compound & space group & case & functional & remark & result & lab value \\
\hline
ThTe2 & P-3m1 & - & r²SCAN+rVV10 & - & calculated electronic band gap 1.73 eV & - \\
CuGe$_2$O$_5$ & Pnnm, no. 58 & - & r²SCAN & - & crystal density 4.92 g/cm^3; energy relative to competing phases 130 meV atom⁻¹; cohesive energy (E$_{coh}$) 4.66 eV/atom & - \\
Li(CF$_4$)$_3$(PF$_6$) & P$\bar{1}$, no. 2 & - & r²SCAN+rVV10 & - & bulk modulus K 7 GPa & - \\
Sc$_2$Zr$_3$O$_4$N$_2$I$_4$ & P$\bar{3}$m1, no. 164 & - & r²SCAN+rVV10 & - & shear modulus 27 GPa; Young's modulus 70 GPa & - \\
TiTa$_2$W$_2$B$_4$C$_3$ & P$\bar{6}$m2, no. 187 & - & r²SCAN & - & bulk modulus K 329 GPa & - \\
Na2La2TiV3O12 & R32 & - & r²SCAN & - & shear modulus 80 GPa; Young's modulus 212 GPa & - \\
InHfSbS5 & P21/m & - & r²SCAN & - & calculated electronic band gap 1.00 eV & - \\
Nb$_2$MoTe$_4$ & P6$_3$/m, no. 176 & - & r²SCAN+rVV10 & - & atomic volume 25.5 A^3/atom & - \\
Tl$_2$CuFeGa$_2$Te$_6$ & P$\bar{4}$m2, no. 115 & - & r²SCAN+rVV10 & - & atomic volume 29.6 A^3/atom & - \\
Y$_3$Cu$_5$ & Cmcm, no. 63 & - & r²SCAN & - & atomic volume 18.8 A^3/atom & - \\
CO & Pnma, no. 62 & - & r²SCAN+rVV10 & - & calculated electronic band gap 5.95 eV & - \\
CaCrC & P63/mmc & double counting: fixed, bands: pbesol, kelvin: 600 & PBEsol+DMFT at 600 K with a fixed double counting, paramagnetic & - & DMFT-calculated electronic gap of the paramagnet 0.0 eV; largest long-lived local moment of the paramagnet along a single axis from dynamical mean-field theory 1.54 μB; largest DMFT instantaneous on-site magnetic moment (z component) 2.33 μB & - \\
Bi$_2$O$_3$ & Fdd2, no. 43 & - & r²SCAN & - & formation energy -1.20 eV/atom & Bi2O3 (P21/c): formation enthalpy = -577 kJ/mol, or -1.196 eV/atom (298 K) \\
YW$_4$B & Pmmn, no. 59 & - & r²SCAN & - & crystal density 14.07 g/cm^3; energy relative to competing phases 36 meV atom⁻¹; total density of states (TDOS) at E$_F$ 0.39 per eV per atom & - \\
YCoIn2 & P2/m & - & r²SCAN & the magnetic order is undecided & magnetization M 0.43 Bohr magnetons per atom & - \\
CaPb$_2$ & R$\bar{3}$m, no. 166 & - & r²SCAN+rVV10 & - & formation energy -0.42 eV/atom & - \\